Calculated properties

With PBEsol, we obtain for MgZnO2 (Pmmn) a unit-cell edge length a of 3.008 Å, a lattice parameter b of 4.241 Å, a unit-cell edge length c of 5.987 Å, a theoretical density of 5.292 g cm⁻³, an average nearest-neighbor distance ⟨d_NN⟩ of 2.105 Å and a minimum atomic pair distance r_min of 2.099 Å.